Simulation summary

## orthorhombic GeAsSe (Pnna), p-type conduction
r²SCAN + spin-orbit coupling results
Seebeck coefficient at 300 K (doping 1e+18 per cm³): 684 μV/K
Seebeck coefficient at 300 K (doping 1e+19 per cm³): 486 μV/K
Seebeck coefficient at 300 K (doping 1e+20 per cm³): 290 μV/K
Seebeck coefficient at 300 K (doping 1e+21 per cm³): 106 μV/K

## monoclinic KLiSi₂O₅ (P2₁), p-type conduction
r²SCAN + spin-orbit coupling results
remark: The holes are so heavy that they may hop rather than move in bands, which the calculation assumes
Seebeck coefficient at 300 K (doping 1e+18 per cm³): 813 μV/K
Seebeck coefficient at 300 K (doping 1e+19 per cm³): 614 μV/K
Seebeck coefficient at 300 K (doping 1e+20 per cm³): 416 μV/K
Seebeck coefficient at 300 K (doping 1e+21 per cm³): 215 μV/K

## orthorhombic YAsSe (Pnma), p-type conduction
r²SCAN + spin-orbit coupling results
remark: The undoped crystal's own electrons and holes change the coefficient by 10 μV/K or more up to 10¹⁹ per cm³ at 300 K, up to 10²⁰ at 600 K and up to 10²⁰ at 900 K, and the second set's often at heavier doping and lower temperature too. Those values, of which some even have their sign reversed, hang on the gap, and on giving electrons and holes the same relaxation time. r2SCAN usually makes a gap too narrow. HSE06 gives these bands a gap of 0.10 eV
Seebeck coefficient at 300 K (doping 1e+18 per cm³): -22 μV/K
Seebeck coefficient at 300 K (doping 1e+19 per cm³): 144 μV/K
Seebeck coefficient at 300 K (doping 1e+20 per cm³): 41 μV/K
Seebeck coefficient at 300 K (doping 1e+21 per cm³): 46 μV/K

## tetragonal zircon BiVO4 (I41/amd), holes
r²SCAN + spin-orbit coupling results
Seebeck coefficient at 300 K (doping 1e+18 per cm³): 556 μV/K
Seebeck coefficient at 300 K (doping 1e+19 per cm³): 360 μV/K
Seebeck coefficient at 300 K (doping 1e+20 per cm³): 178 μV/K
Seebeck coefficient at 300 K (doping 1e+21 per cm³): 66 μV/K

## BaGa2B2O7 (Cmcm), electrons
HSE06 + spin-orbit coupling results
Seebeck coefficient at 300 K (doping 1e+18 per cm³): -387 μV/K
Seebeck coefficient at 300 K (doping 1e+19 per cm³): -198 μV/K
Seebeck coefficient at 300 K (doping 1e+20 per cm³): -60 μV/K

## Y3InO6 (R-3), holes
r²SCAN + spin-orbit coupling results
Seebeck coefficient at 300 K (doping 1e+18 per cm³): 747 μV/K
Seebeck coefficient at 300 K (doping 1e+19 per cm³): 549 μV/K
Seebeck coefficient at 300 K (doping 1e+20 per cm³): 351 μV/K
Seebeck coefficient at 300 K (doping 1e+21 per cm³): 152 μV/K

## monoclinic YScGe₂O₇ (C2), electron transport
HSE06 + spin-orbit coupling results
Seebeck coefficient at 300 K (doping 1e+18 per cm³): -398 μV/K
Seebeck coefficient at 300 K (doping 1e+19 per cm³): -208 μV/K
Seebeck coefficient at 300 K (doping 1e+20 per cm³): -65 μV/K

## trigonal ordered AgGa₀.₅Al₀.₅O₂ (P3̄m1), electron transport
HSE06 + spin-orbit coupling results
Seebeck coefficient at 300 K (doping 1e+18 per cm³): -396 μV/K
Seebeck coefficient at 300 K (doping 1e+19 per cm³): -206 μV/K
Seebeck coefficient at 300 K (doping 1e+20 per cm³): -66 μV/K

## triclinic KAlH₄P₄O₁₄ (P1̄), p-type conduction
r²SCAN + spin-orbit coupling results
Seebeck coefficient at 300 K (doping 1e+18 per cm³): 747 μV/K
Seebeck coefficient at 300 K (doping 1e+19 per cm³): 548 μV/K
Seebeck coefficient at 300 K (doping 1e+20 per cm³): 351 μV/K
Seebeck coefficient at 300 K (doping 1e+21 per cm³): 156 μV/K

## tetragonal Ag₆TaVS₈ (P4̄m2), electron transport
HSE06 + spin-orbit coupling results
Seebeck coefficient at 300 K (doping 1e+18 per cm³): -714 μV/K
Seebeck coefficient at 300 K (doping 1e+19 per cm³): -515 μV/K
Seebeck coefficient at 300 K (doping 1e+20 per cm³): -319 μV/K
Seebeck coefficient at 300 K (doping 1e+21 per cm³): -123 μV/K

## ZrAs2O7 (C2/c), electrons
r²SCAN + spin-orbit coupling results
Seebeck coefficient at 300 K (doping 1e+18 per cm³): -555 μV/K
Seebeck coefficient at 300 K (doping 1e+19 per cm³): -361 μV/K
Seebeck coefficient at 300 K (doping 1e+20 per cm³): -186 μV/K
Seebeck coefficient at 300 K (doping 1e+21 per cm³): -60 μV/K

## K2Pt (Fm-3m), holes
HSE06 + spin-orbit coupling results
remark: The holes are so heavy that they may hop rather than move in bands, which the calculation assumes
Seebeck coefficient at 300 K (doping 1e+18 per cm³): 824 μV/K
Seebeck coefficient at 300 K (doping 1e+19 per cm³): 626 μV/K
Seebeck coefficient at 300 K (doping 1e+20 per cm³): 428 μV/K
Seebeck coefficient at 300 K (doping 1e+21 per cm³): 233 μV/K